Calculations on LiTaF₆ (space group Fm3̄m) with vdW-DF3-opt1 yield a calculated energy band gap of 6.3 eV.

With DFT-HSE06, we obtain for CsRbV₂N₄ (space group F4̄3m) (uniaxially strained by -2% along [110]) a calculated energy band gap of 1.3 eV.